With r²SCAN+U+rVV10, we obtain for NaFe2Cl7 (space group C2/c, #15) a density of 2.89 g/cm^3 and a decomposition energy (negative if stable) of 51 meV atom⁻¹.
With DFT-PBE, we obtain for Lu2TeO6 (space group P4_2/mnm, #136) a density of 7.87 g/cm^3, a decomposition energy (negative if stable) of 46 meV atom⁻¹ and an E_coh of 5.71 eV per atom.
Calculations on orthorhombic SrH2 with DFT-r2SCAN yield a density of 3.34 g/cm^3 and an E_coh of 2.82 eV per atom. As measured, it has a density of 3.26 g/cm³ (orthorhombic) and a cohesive energy of 2.69 eV per atom.
Calculations on Sr3PtI4 (space group P63/m) with r²SCAN+rVV10 yield a density of 5.70 g/cm^3, a decomposition energy (negative if stable) of 66 meV atom⁻¹ and an E_coh of 3.82 eV per atom.
With DFT-r2SCAN, we obtain for Zr2BiTe (space group P-6m2, #187) a density of 8.51 g/cm^3, a decomposition energy (negative if stable) of 108 meV atom⁻¹, an E_coh of 4.63 eV per atom and a Fermi-level density of states of 0.75 per eV per atom.
With DFT-r2SCAN, we obtain for CaMnSi (space group I4/mmm) a density of 3.34 g/cm^3, a decomposition energy (negative if stable) of 101 meV atom⁻¹, an E_coh of 3.75 eV per atom and a Fermi-level density of states of 0.54 per eV per atom.
Calculations on LiMg2Si (space group Fm-3m, #225) with DFT-HSE06 yield a density of 1.94 g/cm^3 and a decomposition energy (negative if stable) of 185 meV atom⁻¹.
Calculations on ordered Ba0.5Sr0.5I2 (space group P4/mmm, #123) with r²SCAN+rVV10 yield a density of 4.56 g/cm^3 and an E_coh of 3.64 eV per atom.
Calculations on NaCu2InI6 (space group Pm, #6) with r²SCAN+rVV10 yield a density of 5.16 g/cm^3, a decomposition energy (negative if stable) of 35 meV atom⁻¹ and an E_coh of 2.64 eV per atom.
With DFT-r2SCAN, we obtain for Nb6Si2B (space group P-62m, #189) a density of 7.39 g/cm^3, a decomposition energy (negative if stable) of 125 meV atom⁻¹, an E_coh of 6.54 eV per atom and a Fermi-level density of states of 0.94 per eV per atom.
Calculations on HfTaCo4 (space group P4/mmm, #123) (nonmagnetic calculation) with DFT-r2SCAN yield a density of 12.48 g/cm^3, an E_coh of 5.36 eV per atom and a Fermi-level density of states of 1.91 per eV per atom.
Calculations on NiMn(CN)3 (space group C2/m) with DFT-r2SCAN yield a density of 2.87 g/cm^3, a decomposition energy (negative if stable) of 296 meV atom⁻¹ and an E_coh of 5.50 eV per atom.
With DFT-r2SCAN, we obtain for CoRuSi2 (space group P2_1, #4) a density of 7.47 g/cm^3, a decomposition energy (negative if stable) of 15 meV atom⁻¹ and an E_coh of 5.64 eV per atom.
Calculations on TaTe2 (space group R-3m, #166) with r²SCAN+rVV10 yield a density of 8.74 g/cm^3, a decomposition energy (negative if stable) of 24 meV atom⁻¹ and a Fermi-level density of states of 0.46 per eV per atom. In experiments on TaTe2 (monoclinic, C2/m), the density is 9.4 g/cm³ (298 K).
Calculations on TiSnF8 (space group Pc, #7) with r²SCAN+rVV10 yield a density of 4.12 g/cm^3, a decomposition energy (negative if stable) of 36 meV atom⁻¹ and an E_coh of 4.67 eV per atom.
Calculations on YOs3B2 (space group P6/mmm, #191) with DFT-PBE yield a density of 13.97 g/cm^3, a decomposition energy (negative if stable) of 60 meV atom⁻¹, an E_coh of 7.31 eV per atom and a Fermi-level density of states of 0.48 per eV per atom.